{"compound": "SrO2", "space_group": "Cmcm", "system": "+2% biaxial strain in the (001) plane", "method": "DFT-HSE06", "theoretical band gap [eV]": 4.30}